First-principles data

Crystal	Space group	Method	Electrons per atom (filled shells, Zn 3d)	Band centre from the Fermi level (filled shells, Zn 3d) [eV]
La3Cu9Zn2	Immm	r²SCAN	10	-7.50